{"compound": "hexagonal BN", "system": "N_{B}-v_{B} complex, at the measured lattice, charge +1, spin 1, about C2v symmetry, nucleus: N with 1 N at 1.39 Å and 2 B at 1.47 to 1.48 Å, 1.39 Å from the atom with the most spin, mean of 2 alike", "method": "r²SCAN on HSE06 geometries", "remark": "in a test radical the isotropic part was over 25% off the all-electron value", "isotropic hyperfine parameter A_iso of ¹⁴N [MHz]": 1.40, "¹⁴N dipolar HFCC A_dip (A∥ = A_iso + 2A_dip) [MHz]": 2.68}
{"compound": "C1 W2", "space_group": "P-31m", "system": "Cr_{W} center, rich limits from the elemental reference phases or the onset of spontaneous vacancy formation, neglecting secondary compound phases", "method": "PBEsol on r²SCAN geometries", "remark": "not checked against measurements", "defect formation energy of dissolved Cr, W-rich chemical potentials, bulk Cr reference [eV]": 0.06, "defect formation energy of dissolved Cr, C-rich chemical potentials, bulk Cr reference [eV]": -0.04}
{"compound": "AlH2F adsorbate on D0₂₃-type ZrAl3(110), Al termination", "method": "r²SCAN+rVV10//rev-vdW-DF2", "remark": "the same calculation in rev-vdW-DF2 missed its lab check", "adsorption energy, with more negative values meaning stronger binding [eV]": -2.32, "formation energy w.r.t. Al(s) + HF(g) + H2(g) [eV]": -2.65}
{"compound": "gallium zinc oxide (amorphous, 5 Ga per 1 Zn)", "system": "O atom (bonded to 3 Ga; to 2 Ga and 1 Zn without the defect; 3.01 Å from the defect) at an O vacancy (charge +2; the missing O was bonded to 3 Ga; nearest metals Ga at 2.6 Å, Ga at 2.7 Å, Ga at 2.8 Å, Ga at 3.0 Å and Ga at 3.4 Å)", "method": "r²SCAN", "remark": "not checked against measurements; a learned potential made the glass; without the cell's charged background, about 0.2 eV higher per unit of positive charge; with the core hole its sign may differ", "initial-state O 1s binding energy relative to the average for oxygen in the defect-free film [eV]": 0.05, "O 1s BE shift (initial state only, same atom, defective minus pristine) [eV]": 0.14}
{"compound": "Co(0001) (clean surface)", "system": "ordered monolayer of the thiol C11H25NS (R-SH → RS* + ½ H2, R = 11-aminoundecyl), 3.81 × 10¹⁴ molecules/cm², 1 per cell", "method": "r²SCAN+rVV10 on rev-vdW-DF2 geometries", "remark": "not checked against measurements; uncertain by about 0.2 μB", "ΔM_spin of the FM slab upon adsorption [μB per molecule]": 0.1}
{"compound": "Ge monovacancy in the vicinity of the Si0.5Ge0.5(001)/SiO2 interface with Si0.5Ge0.5 epitaxially strained to Si", "system": "in the Si0.5Ge0.5, 6.4 Å away from interface 1, site bonded to 2 germanium and 2 silicon atoms", "method": "r²SCAN", "remark": "one site in one model; a nearby site is lower; a lower state of another sort isn't counted; the same calculation in HSE06 missed its lab check", "U_eff (q = 0) [eV]": 0.42, "U_eff (q = -1) [eV]": 0.35, "U_eff (q = -2) [eV]": 0.42}
{"compound": "C1 Zr1", "space_group": "Fm-3m", "system": "Ta diffusing by the vacancy mechanism, Zr-site substitutional–vacancy pair, vacancy also on the Zr site", "method": "RPBE on r²SCAN geometries", "remark": "not checked against measurements", "solute–vacancy binding energy (positive = attractive) [eV]": 0.19}
{"compound": "aqueous cleavage of the Si-O bond of Si(OH)3-OPO(OH)2 (a cluster model of phosphosilicate glass) by two HF", "system": "extra explicit H2O: 3, etchant: 1 mol/L, preassociated, mechanism: associative", "method": "PBE0-D3(BJ)/SMD//B3LYP-D4", "remark": "this method missed its lab check", "Gibbs free energy of association of the separated reactants into the reactant complex at 25 °C [kJ mol⁻¹]": -11.9, "relative Gibbs energy of TS1 (Si-F bond forming and H transfer, 25 °C, separated reactants taken as zero) [kJ mol⁻¹]": 23.0, "Gibbs free energy of the intermediate (adduct) relative to the separated reactants at 25 °C [kJ mol⁻¹]": -18.1, "ΔG of TS2 vs. separated reactants (Si–O cleavage, 25 °C) [kJ mol⁻¹]": 5.2, "Gibbs free energy of the product complex relative to the separated reactants at 25 °C [kJ mol⁻¹]": -39.4}